Within r2SCAN+rVV10, a free-standing (100) film of 6 cation layers cut from polar orthorhombic (Pca21) ZrO2 (polar axis c, 1×2 cell, bare, doped with 1 Ca for Zr and 1 O vacancy per 51 Å² cell, dopants in the outermost cation layer) (remark: this method missed its lab check; the doped film is only metastable; the doped film is only metastable with the dopants in the middle; includes a rearrangement of a face with the dopants in the middle) is found to have a segregation energy per Ca atom from the film center, negative if favored of -1.237 eV per Ca.